Relaxed structures from a DFT study of SiH3CH3 adsorbed on Si-terminated CoSi2(111) precovered with 1.3 iPr-amd per nm²

They can include metastable forms and reference structures, such as a clean host or a free molecule. Learned potentials proposed many of the starting structures, and made any amorphous part.

A slab (C17Co48H40N4Si97), relaxed in rev-vdW-DF2 with the first 72 atoms held:
206
Lattice="13.1029 0 0 -6.5515 11.3475 0 0 0 30" pbc="T T F"
Si 4.368 0 6
Si 10.919 0 6
Si 1.092 1.891 6
Si 7.643 1.891 6
Si -2.184 3.783 6
Si 4.368 3.783 6
Si 1.092 5.674 6
Si 7.643 5.674 6
Si -2.184 7.565 6
Si 4.368 7.565 6
Si -5.46 9.456 6
Si 1.092 9.456 6
Co 2.184 0 6.772
Co 8.735 0 6.772
Co -1.092 1.891 6.772
Co 5.46 1.891 6.772
Co 2.184 3.783 6.772
Co 8.735 3.783 6.772
Co -1.092 5.674 6.772
Co 5.459 5.674 6.772
Co -4.368 7.565 6.772
Co 2.184 7.565 6.772
Co -1.092 9.456 6.772
Co 5.459 9.456 6.772
Si 0 0 7.544
Si 6.551 0 7.544
Si 3.276 1.891 7.544
Si 9.827 1.891 7.544
Si 0 3.783 7.544
Si 6.551 3.783 7.544
Si -3.276 5.674 7.544
Si 3.276 5.674 7.544
Si 0 7.565 7.544
Si 6.551 7.565 7.544
Si -3.276 9.456 7.544
Si 3.276 9.456 7.544
Si 2.184 0 9.088
Si 8.735 0 9.088
Si -1.092 1.891 9.088
Si 5.46 1.891 9.088
Si 2.184 3.783 9.088
Si 8.735 3.783 9.088
Si -1.092 5.674 9.088
Si 5.459 5.674 9.088
Si -4.368 7.565 9.088
Si 2.184 7.565 9.088
Si -1.092 9.456 9.088
Si 5.459 9.456 9.088
Co 0 0 9.861
Co 6.551 0 9.861
Co 3.276 1.891 9.861
Co 9.827 1.891 9.861
Co 0 3.783 9.861
Co 6.551 3.783 9.861
Co -3.276 5.674 9.861
Co 3.276 5.674 9.861
Co 0 7.565 9.861
Co 6.551 7.565 9.861
Co -3.276 9.456 9.861
Co 3.276 9.456 9.861
Si 4.368 0 10.633
Si 10.919 0 10.633
Si 1.092 1.891 10.633
Si 7.643 1.891 10.633
Si -2.184 3.783 10.633
Si 4.368 3.783 10.633
Si 1.092 5.674 10.633
Si 7.643 5.674 10.633
Si -2.184 7.565 10.633
Si 4.368 7.565 10.633
Si -5.46 9.456 10.633
Si 1.092 9.456 10.633
Si 3.271 1.901 12.181
Si 9.822 1.885 12.177
Si 0.004 3.779 12.183
Si 6.536 3.802 12.189
Si 3.269 5.67 12.181
Si 9.819 5.676 12.183
Si -0.008 7.553 12.19
Si 6.559 7.566 12.181
Si -3.277 9.45 12.181
Si 3.271 9.451 12.181
Si -6.529 11.345 12.188
Si -0.003 11.341 12.181
Co 4.357 0.001 12.922
Co 7.636 1.894 12.922
Co 10.913 3.776 12.91
Co 4.372 7.557 12.923
Co 1.087 9.447 12.931
Co 4.372 11.343 12.922
Co 1.104 1.906 12.959
Co 4.346 3.797 12.976
Co 1.095 5.66 12.952
Co 7.647 5.693 12.96
Co -2.199 7.562 12.951
Co -5.438 9.446 12.975
Si 2.191 0.013 13.731
Si -1.089 1.885 13.689
Si 5.453 1.899 13.676
Si 8.726 3.783 13.69
Si -1.099 5.664 13.694
Si 5.465 5.687 13.735
Si 2.185 7.558 13.71
Si -1.1 9.454 13.707
Si 5.467 9.455 13.676
Si 2.179 11.342 13.701
Si 2.178 3.784 13.798
Si -4.365 7.562 13.798
Si 4.386 0.021 15.218
Si 7.637 1.867 15.226
Si 10.893 3.744 15.191
Si 4.373 7.592 15.219
Si 1.086 9.448 15.24
Si 4.347 11.331 15.226
Si 1.102 1.903 15.278
Si 4.335 3.801 15.294
Si 1.095 5.675 15.257
Si 7.645 5.691 15.28
Si -2.187 7.57 15.256
Si -5.432 9.439 15.292
Co 2.204 0.012 16.047
Co 5.457 1.893 15.953
Co 11.989 1.861 15.989
Co 8.716 3.75 15.989
Co -1.102 5.661 15.986
Co 2.191 7.545 16.025
Co -1.115 9.455 16.02
Co 5.459 9.456 15.952
Co 2.174 11.334 16.014
Co 5.455 5.7 16.053
Co 2.141 3.794 16.191
Co -4.338 7.536 16.191
Si 0.001 0.002 16.642
Si -0.12 3.747 16.604
Si 6.549 3.786 16.644
Si 9.853 5.555 16.611
Si 0 7.568 16.645
Si 9.818 1.879 16.684
Si -3.251 9.543 16.741
Si 3.274 9.45 16.66
Si -0.007 11.344 16.658
Si 3.28 1.893 16.754
Si 3.332 5.739 16.754
Si 6.549 7.573 16.756
N 2.662 4.553 18.07
N -3.937 8.381 18.066
H 0.829 5.501 18.238
H -2.195 7.277 18.238
N 3.696 2.488 18.52
N 6.859 8.241 18.517
H 4.222 0.543 18.829
C 3.583 3.761 18.811
H 4.908 7.736 18.824
C 8.02 8.779 18.807
H 6.377 1.963 18.975
C 1.563 5.117 18.966
C -2.888 7.733 18.965
H 5.073 10.31 18.98
H 0.668 3.132 19.174
H 8.96 5.963 19.206
H -1.705 9.554 19.245
H 2.533 7.053 19.281
C 4.297 1.467 19.433
C 5.675 8.254 19.429
H 9.058 0.724 19.53
H 10.601 3.412 19.474
H 5.481 4.169 19.689
H 4.338 5.517 19.74
H -3.938 10.304 19.743
H -5.674 10.629 19.678
C 5.768 1.624 19.824
C 0.901 4.016 19.789
C 4.427 4.436 19.848
C 1.948 6.311 19.846
C -3.502 6.624 19.81
C -2.04 8.678 19.823
C 5.082 9.609 19.826
C -4.921 9.846 19.845
H 6.144 0.634 20.125
H 8.254 3.657 20.065
H -1.131 8.13 20.12
H 4.036 9.445 20.128
H -0.048 4.393 20.202
H -2.696 6.011 20.242
H 1.015 6.811 20.154
H 2.351 1.198 20.39
Si 9.542 2.996 20.439
H 6.406 6.425 20.375
C 9.355 1.13 20.509
H 1.536 3.703 20.633
H 9.004 7.027 20.643
C 3.407 1.313 20.669
H 5.912 2.308 20.672
C 5.982 7.397 20.66
H -2.545 9 20.745
H 5.605 10.067 20.678
H 10.311 0.665 20.793
H 2.483 6.023 20.763
H 4.152 4.158 20.879
H -5.035 9.47 20.875
H 3.724 0.426 21.238
H 5.054 7.228 21.227
H 8.599 0.837 21.254
H 3.496 2.18 21.34
H 6.69 7.9 21.335
H 9.927 3.513 21.796

A slab (C17Co48H40N4Si97), relaxed in rev-vdW-DF2 with the first 72 atoms held:
206
Lattice="13.1029 0 0 -6.5515 11.3475 0 0 0 30" pbc="T T F"
Si 4.368 0 6
Si 10.919 0 6
Si 1.092 1.891 6
Si 7.643 1.891 6
Si -2.184 3.783 6
Si 4.368 3.783 6
Si 1.092 5.674 6
Si 7.643 5.674 6
Si -2.184 7.565 6
Si 4.368 7.565 6
Si -5.46 9.456 6
Si 1.092 9.456 6
Co 2.184 0 6.772
Co 8.735 0 6.772
Co -1.092 1.891 6.772
Co 5.46 1.891 6.772
Co 2.184 3.783 6.772
Co 8.735 3.783 6.772
Co -1.092 5.674 6.772
Co 5.459 5.674 6.772
Co -4.368 7.565 6.772
Co 2.184 7.565 6.772
Co -1.092 9.456 6.772
Co 5.459 9.456 6.772
Si 0 0 7.544
Si 6.551 0 7.544
Si 3.276 1.891 7.544
Si 9.827 1.891 7.544
Si 0 3.783 7.544
Si 6.551 3.783 7.544
Si -3.276 5.674 7.544
Si 3.276 5.674 7.544
Si 0 7.565 7.544
Si 6.551 7.565 7.544
Si -3.276 9.456 7.544
Si 3.276 9.456 7.544
Si 2.184 0 9.088
Si 8.735 0 9.088
Si -1.092 1.891 9.088
Si 5.46 1.891 9.088
Si 2.184 3.783 9.088
Si 8.735 3.783 9.088
Si -1.092 5.674 9.088
Si 5.459 5.674 9.088
Si -4.368 7.565 9.088
Si 2.184 7.565 9.088
Si -1.092 9.456 9.088
Si 5.459 9.456 9.088
Co 0 0 9.861
Co 6.551 0 9.861
Co 3.276 1.891 9.861
Co 9.827 1.891 9.861
Co 0 3.783 9.861
Co 6.551 3.783 9.861
Co -3.276 5.674 9.861
Co 3.276 5.674 9.861
Co 0 7.565 9.861
Co 6.551 7.565 9.861
Co -3.276 9.456 9.861
Co 3.276 9.456 9.861
Si 4.368 0 10.633
Si 10.919 0 10.633
Si 1.092 1.891 10.633
Si 7.643 1.891 10.633
Si -2.184 3.783 10.633
Si 4.368 3.783 10.633
Si 1.092 5.674 10.633
Si 7.643 5.674 10.633
Si -2.184 7.565 10.633
Si 4.368 7.565 10.633
Si -5.46 9.456 10.633
Si 1.092 9.456 10.633
Si -0.004 0.005 12.17
Si 3.243 1.886 12.185
Si 9.829 1.897 12.176
Si 0.014 3.809 12.185
Si 6.545 3.778 12.176
Si 9.838 5.649 12.185
Si 3.271 5.677 12.17
Si 0.002 7.57 12.176
Si 6.518 7.56 12.185
Si -3.281 9.453 12.176
Si 3.289 9.482 12.184
Si 0.011 11.322 12.185
Co 7.64 1.885 12.916
Co 4.356 3.778 12.925
Co 7.643 5.671 12.919
Co -2.187 7.559 12.916
Co 7.632 9.453 12.924
Co -2.184 11.345 12.919
Co 10.934 0.042 12.97
Co 1.049 1.898 12.976
Co -2.158 3.754 12.97
Co 1.108 5.715 12.972
Co 4.323 7.571 12.976
Co 1.117 9.427 12.972
Si 8.737 0.004 13.697
Si 5.452 1.884 13.689
Si 2.182 3.792 13.68
Si 8.734 3.776 13.693
Si -1.089 5.677 13.698
Si 5.451 5.668 13.673
Si 8.728 7.558 13.687
Si -1.094 9.449 13.694
Si 5.457 9.465 13.672
Si -4.376 11.342 13.674
Si -1.088 1.897 13.837
Si 2.187 7.57 13.839
Si 7.61 1.884 15.207
Si 4.375 3.755 15.239
Si 7.647 5.659 15.223
Si -2.217 7.558 15.207
Si 7.652 9.43 15.238
Si -2.181 11.333 15.224
Si 10.961 0.048 15.283
Si 1.056 1.861 15.304
Si 10.924 3.758 15.281
Si 1.135 5.722 15.287
Si 4.327 7.53 15.306
Si 1.095 9.43 15.283
Co 5.461 5.648 15.949
Co 5.46 9.435 15.943
Co 5.457 1.87 15.999
Co 2.188 3.766 15.954
Co 8.737 3.772 15.994
Co -1.096 5.662 15.992
Co 8.733 7.544 15.996
Co -1.092 9.446 15.995
Co -4.366 11.323 15.95
Co 2.18 11.336 15.991
Co 12.004 1.89 16.396
Co 2.173 7.563 16.407
Si 3.276 1.862 16.639
Si 9.707 1.873 16.625
Si 0.071 3.858 16.6
Si -0.122 7.547 16.63
Si 6.552 7.534 16.63
Si 3.345 9.53 16.597
Si 6.541 0.004 16.679
Si 6.562 3.765 16.656
Si 9.817 5.679 16.679
Si -3.268 9.439 16.659
Si 6.578 11.276 16.741
Si 3.305 5.604 16.758
H 10.957 3.712 18.225
H 1.109 9.383 18.234
N -1.094 1.968 18.439
H 4.402 3.93 18.375
H -5.484 9.564 18.35
N 2.191 7.657 18.452
N 3.347 5.662 18.57
N -6.509 11.312 18.552
C -1.793 3.122 19.085
C 1.476 8.803 19.095
C -0.513 1.027 19.175
C 4.036 4.524 19.233
C 2.794 6.729 19.189
C -5.861 10.149 19.209
H 2.242 3.313 19.339
H 0.044 4.28 19.324
H -0.341 7.608 19.335
H 5.394 9.022 19.253
H 3.267 10.039 19.309
H 9.524 1.887 19.361
H 5.893 5.634 19.441
H -4.001 11.233 19.497
C 10.031 2.735 19.848
H 9.333 3.586 19.826
C -0.892 4.084 19.871
C 0.208 8.402 19.866
C 6.251 9.217 19.915
H -0.461 9.275 19.923
C 2.355 9.791 19.875
C 3.09 3.583 19.987
C 5.297 4.909 20.016
H -1.414 5.05 19.966
C -4.614 10.492 20.032
H 1.789 10.729 19.997
H 8.624 6.457 20.102
H 6.745 8.253 20.113
H -4.003 9.583 20.147
H 3.634 2.658 20.235
H 5.914 4.007 20.155
C -0.39 1.129 20.675
C 2.947 6.854 20.684
H 0.563 1.618 20.929
H 10.202 2.475 20.903
H -0.641 3.735 20.882
H 2.697 4.002 20.926
H 3.894 7.371 20.909
H 0.395 8.056 20.893
H 2.647 9.439 20.873
H 5.876 9.607 20.874
H 5.085 5.325 21.01
H -4.842 10.874 21.037
H 12.71 0.14 21.139
H 11.904 1.711 21.113
H 2.135 7.425 21.133
H 2.979 5.874 21.162
H -2.597 7.392 21.314
Si 9.256 6.582 21.45
H 9.636 5.219 21.928
H 7.856 8.417 22.41
H 7.137 6.823 22.74
C 8.085 7.379 22.688
H 8.531 7.385 23.693

A slab (C17Co48H40N4Si97), relaxed in rev-vdW-DF2 with the first 72 atoms held:
206
Lattice="13.1029 0 0 -6.5515 11.3475 0 0 0 30" pbc="T T F"
Si 4.368 0 6
Si 10.919 0 6
Si 1.092 1.891 6
Si 7.643 1.891 6
Si -2.184 3.783 6
Si 4.368 3.783 6
Si 1.092 5.674 6
Si 7.643 5.674 6
Si -2.184 7.565 6
Si 4.368 7.565 6
Si -5.46 9.456 6
Si 1.092 9.456 6
Co 2.184 0 6.772
Co 8.735 0 6.772
Co -1.092 1.891 6.772
Co 5.46 1.891 6.772
Co 2.184 3.783 6.772
Co 8.735 3.783 6.772
Co -1.092 5.674 6.772
Co 5.459 5.674 6.772
Co -4.368 7.565 6.772
Co 2.184 7.565 6.772
Co -1.092 9.456 6.772
Co 5.459 9.456 6.772
Si 0 0 7.544
Si 6.551 0 7.544
Si 3.276 1.891 7.544
Si 9.827 1.891 7.544
Si 0 3.783 7.544
Si 6.551 3.783 7.544
Si -3.276 5.674 7.544
Si 3.276 5.674 7.544
Si 0 7.565 7.544
Si 6.551 7.565 7.544
Si -3.276 9.456 7.544
Si 3.276 9.456 7.544
Si 2.184 0 9.088
Si 8.735 0 9.088
Si -1.092 1.891 9.088
Si 5.46 1.891 9.088
Si 2.184 3.783 9.088
Si 8.735 3.783 9.088
Si -1.092 5.674 9.088
Si 5.459 5.674 9.088
Si -4.368 7.565 9.088
Si 2.184 7.565 9.088
Si -1.092 9.456 9.088
Si 5.459 9.456 9.088
Co 0 0 9.861
Co 6.551 0 9.861
Co 3.276 1.891 9.861
Co 9.827 1.891 9.861
Co 0 3.783 9.861
Co 6.551 3.783 9.861
Co -3.276 5.674 9.861
Co 3.276 5.674 9.861
Co 0 7.565 9.861
Co 6.551 7.565 9.861
Co -3.276 9.456 9.861
Co 3.276 9.456 9.861
Si 4.368 0 10.633
Si 10.919 0 10.633
Si 1.092 1.891 10.633
Si 7.643 1.891 10.633
Si -2.184 3.783 10.633
Si 4.368 3.783 10.633
Si 1.092 5.674 10.633
Si 7.643 5.674 10.633
Si -2.184 7.565 10.633
Si 4.368 7.565 10.633
Si -5.46 9.456 10.633
Si 1.092 9.456 10.633
Si 0.006 0.004 12.182
Si 3.275 1.879 12.181
Si 9.824 1.899 12.177
Si 0.024 3.785 12.191
Si 6.551 3.789 12.181
Si 3.274 5.679 12.182
Si 9.823 5.678 12.181
Si 0.01 7.562 12.182
Si 6.545 7.58 12.189
Si -3.279 9.459 12.183
Si 3.268 9.452 12.182
Si -0.012 11.328 12.191
Co 10.914 0.006 12.908
Co 7.638 1.891 12.921
Co -2.179 3.788 12.922
Co 4.36 3.782 12.923
Co 7.638 5.685 12.933
Co -2.18 7.571 12.925
Co 1.106 1.877 12.957
Co 1.114 5.685 12.974
Co 4.353 7.568 12.951
Co 1.098 9.438 12.96
Co -5.453 9.471 12.952
Co -2.202 11.333 12.973
Si 8.726 0 13.691
Si -1.088 1.898 13.686
Si 5.455 1.883 13.674
Si 2.192 3.772 13.73
Si 8.732 3.789 13.7
Si -1.083 5.675 13.678
Si 5.452 5.677 13.709
Si -4.366 7.574 13.713
Si -1.087 9.442 13.732
Si 5.455 9.466 13.693
Si 2.181 -0.001 13.795
Si 2.186 7.568 13.794
Si 10.894 0.035 15.189
Si 7.641 1.912 15.226
Si 4.388 3.756 15.219
Si 10.902 3.797 15.228
Si 7.64 5.679 15.241
Si -2.175 7.535 15.221
Si 1.105 1.875 15.276
Si 1.122 5.684 15.291
Si 4.367 7.554 15.254
Si 1.097 9.434 15.281
Si -5.452 9.451 15.256
Si -2.213 11.324 15.293
Co 5.461 1.882 15.949
Co 8.72 0.027 15.994
Co 11.99 1.915 15.983
Co 2.206 3.763 16.046
Co 8.729 3.791 16.011
Co -1.089 5.669 15.957
Co 5.439 5.669 16.022
Co -4.358 7.58 16.028
Co -1.095 9.425 16.05
Co 5.452 9.463 15.983
Co 2.218 7.587 16.185
Co -4.407 11.331 16.187
Si 12.986 0.032 16.598
Si 0.003 3.774 16.642
Si 6.552 7.559 16.648
Si 3.305 9.57 16.61
Si 0.001 11.337 16.639
Si 9.821 1.903 16.69
Si 6.546 3.783 16.658
Si 3.301 5.581 16.736
Si -3.275 5.677 16.663
Si 3.284 1.887 16.754
Si 0.001 7.558 16.756
Si -3.218 9.388 16.75
N 2.617 6.74 18.064
N -3.888 10.572 18.067
H 4.369 7.828 18.223
H 7.379 9.63 18.233
N 3.708 1.286 18.516
N 0.314 6.901 18.521
C 3.588 0.012 18.806
H 4.26 3.225 18.821
C 1.471 6.353 18.808
H -1.631 7.425 18.834
H 6.397 1.776 18.976
H -1.484 4.851 18.985
C 3.673 7.385 18.955
C -4.993 10.018 18.962
H 0.673 0.664 19.152
H 4.841 5.557 19.248
H 2.427 9.165 19.192
H -4.033 8.081 19.297
C 4.32 2.302 19.427
C -0.867 6.899 19.437
H 8.866 0.396 19.573
H 0.872 4.503 19.673
H 2.609 4.824 19.748
H -2.234 9.599 19.75
H -1.061 10.918 19.651
C 5.788 2.124 19.822
C 1.626 5.284 19.846
C -1.468 5.548 19.834
C 4.514 6.439 19.819
C 3.076 8.509 19.793
C -2.118 10.679 19.838
C -5.657 11.129 19.772
H 11.262 2.302 19.905
C -4.617 8.83 19.854
H 6.182 3.106 20.127
H 9.103 3.417 20.056
H -2.512 5.718 20.139
H 5.428 6.981 20.111
H 7.55 8.337 20.163
H 3.893 9.126 20.197
H 6.491 10.76 20.178
H 2.375 2.595 20.377
H -0.121 8.723 20.381
H 1.522 0.096 20.621
C 9.107 0.682 20.609
Si 9.965 2.351 20.646
H 2.492 8.121 20.644
H 5.914 1.438 20.671
C 3.428 2.469 20.66
H -0.946 5.082 20.681
H 4.007 6.129 20.744
C -0.548 7.753 20.668
H -4.084 9.124 20.77
H 1.506 5.657 20.876
H -2.362 10.981 20.87
H 3.204 11.252 21.039
H 8.175 0.707 21.192
H 3.754 3.354 21.228
H -1.471 7.925 21.241
H 3.506 1.603 21.333
H 0.162 7.245 21.337
H 10.265 2.737 22.065

A slab (C17Co48H40N4Si97), relaxed in rev-vdW-DF2 with the first 72 atoms held:
206
Lattice="13.1029 0 0 -6.5515 11.3475 0 0 0 30" pbc="T T F"
Si 4.368 0 6
Si 10.919 0 6
Si 1.092 1.891 6
Si 7.643 1.891 6
Si -2.184 3.783 6
Si 4.368 3.783 6
Si 1.092 5.674 6
Si 7.643 5.674 6
Si -2.184 7.565 6
Si 4.368 7.565 6
Si -5.46 9.456 6
Si 1.092 9.456 6
Co 2.184 0 6.772
Co 8.735 0 6.772
Co -1.092 1.891 6.772
Co 5.46 1.891 6.772
Co 2.184 3.783 6.772
Co 8.735 3.783 6.772
Co -1.092 5.674 6.772
Co 5.459 5.674 6.772
Co -4.368 7.565 6.772
Co 2.184 7.565 6.772
Co -1.092 9.456 6.772
Co 5.459 9.456 6.772
Si 0 0 7.544
Si 6.551 0 7.544
Si 3.276 1.891 7.544
Si 9.827 1.891 7.544
Si 0 3.783 7.544
Si 6.551 3.783 7.544
Si -3.276 5.674 7.544
Si 3.276 5.674 7.544
Si 0 7.565 7.544
Si 6.551 7.565 7.544
Si -3.276 9.456 7.544
Si 3.276 9.456 7.544
Si 2.184 0 9.088
Si 8.735 0 9.088
Si -1.092 1.891 9.088
Si 5.46 1.891 9.088
Si 2.184 3.783 9.088
Si 8.735 3.783 9.088
Si -1.092 5.674 9.088
Si 5.459 5.674 9.088
Si -4.368 7.565 9.088
Si 2.184 7.565 9.088
Si -1.092 9.456 9.088
Si 5.459 9.456 9.088
Co 0 0 9.861
Co 6.551 0 9.861
Co 3.276 1.891 9.861
Co 9.827 1.891 9.861
Co 0 3.783 9.861
Co 6.551 3.783 9.861
Co -3.276 5.674 9.861
Co 3.276 5.674 9.861
Co 0 7.565 9.861
Co 6.551 7.565 9.861
Co -3.276 9.456 9.861
Co 3.276 9.456 9.861
Si 4.368 0 10.633
Si 10.919 0 10.633
Si 1.092 1.891 10.633
Si 7.643 1.891 10.633
Si -2.184 3.783 10.633
Si 4.368 3.783 10.633
Si 1.092 5.674 10.633
Si 7.643 5.674 10.633
Si -2.184 7.565 10.633
Si 4.368 7.565 10.633
Si -5.46 9.456 10.633
Si 1.092 9.456 10.633
Si 13.1 0.002 12.181
Si 3.267 1.89 12.18
Si 9.831 1.897 12.181
Si -0.005 3.8 12.189
Si 6.563 3.777 12.177
Si 3.276 5.679 12.185
Si 9.824 5.666 12.184
Si 6.545 7.548 12.191
Si 0.013 7.568 12.178
Si 3.281 9.448 12.182
Si -3.286 9.454 12.178
Si 0.024 11.344 12.188
Co 10.916 0.002 12.926
Co 1.079 1.897 12.933
Co 4.372 3.782 12.917
Co -2.178 7.563 12.915
Co 7.628 9.453 12.929
Co -2.185 11.343 12.919
Co 7.668 1.901 12.967
Co 10.912 3.788 12.957
Co 1.104 5.692 12.956
Co 7.651 5.657 12.953
Co 4.361 7.557 12.958
Co 1.117 9.443 12.975
Si 8.745 0.002 13.73
Si 5.468 1.885 13.654
Si 12 1.897 13.726
Si 2.18 3.781 13.695
Si -1.085 5.686 13.71
Si 5.463 5.658 13.718
Si 8.73 7.567 13.686
Si -1.082 9.456 13.667
Si 5.446 9.452 13.719
Si -4.379 11.346 13.701
Si 8.742 3.787 13.79
Si 2.196 7.559 13.795
Si 1.05 1.873 15.244
Si 4.352 3.752 15.211
Si -2.199 7.592 15.206
Si 7.6 9.471 15.239
Si -2.222 11.338 15.221
Si 4.39 11.346 15.212
Si 7.663 1.911 15.283
Si -2.18 3.787 15.265
Si 1.104 5.68 15.27
Si 7.647 5.661 15.267
Si 4.378 7.548 15.267
Si 1.116 9.428 15.29
Co 5.436 1.877 15.923
Co -1.111 9.453 15.945
Co 2.155 3.749 15.996
Co 5.471 5.631 16.029
Co -1.083 5.704 16.011
Co 8.707 7.592 15.983
Co 5.416 9.445 16.038
Co -4.404 11.342 16.012
Co 8.741 0.003 16.052
Co 11.97 1.896 16.05
Co 8.754 3.813 16.176
Co 2.221 7.525 16.184
Si 3.264 1.871 16.644
Si 3.309 5.549 16.612
Si -3.245 5.791 16.584
Si -0.019 11.341 16.594
Si -0.009 3.791 16.685
Si 6.536 3.753 16.715
Si -0.003 7.567 16.706
Si 6.547 7.556 16.68
Si -3.289 9.467 16.654
Si 6.519 11.344 16.712
Si 9.837 1.822 16.773
Si 3.278 9.532 16.765
N 9.117 3.02 18.077
N 2.579 8.336 18.083
H -2.284 4.186 18.224
H 4.341 7.263 18.233
N 6.804 3.115 18.481
N 0.27 8.128 18.487
H 4.811 3.518 18.678
H -1.683 7.564 18.701
C 7.977 2.65 18.832
C 1.421 8.653 18.834
H 5.328 0.936 18.983
C 10.129 3.738 18.959
C 3.646 7.698 18.97
H 8.79 5.465 19.091
H -1.56 10.092 19.128
H 2.429 5.891 19.188
H 11.357 1.97 19.335
C 5.58 3.073 19.336
H 4.752 9.562 19.283
C -0.931 8.022 19.372
H 1.487 2.654 19.559
C 5.071 1.686 19.744
C 9.453 4.866 19.736
H 9.074 1.137 19.85
H 3.975 1.716 19.795
C 3.056 6.561 19.799
C 4.487 8.646 19.832
C 11.01 2.871 19.86
C -1.553 9.315 19.903
H 2.483 10.171 19.889
H 12.926 0.099 20.012
C 8.182 1.75 20.013
C 1.556 9.602 19.986
H 0.716 10.304 19.973
H -4.338 11.022 20.009
H 7.322 1.093 20.149
H -1.197 3.465 20.098
H -2.88 5.536 20.141
H -0.298 6.057 20.071
H 5.436 8.134 20.063
H 6.066 5.01 20.207
H 3.876 5.965 20.22
H -2.602 9.104 20.16
C 5.762 4.005 20.535
C -0.627 7.021 20.488
C 1.441 2.296 20.601
H 8.864 4.487 20.586
H 2.453 6.934 20.641
Si 1.119 0.444 20.669
H 5.442 1.364 20.729
H 10.538 2.592 20.813
H 4.012 8.907 20.789
H -1.06 9.693 20.811
H 8.322 2.32 20.946
H 1.556 9.091 20.963
H 2.39 2.546 21.097
H 0.642 2.843 21.121
H 4.806 4.084 21.076
H -1.533 6.859 21.089
H 6.511 3.621 21.243
H 0.153 7.395 21.167
H 1.039 0.004 22.1
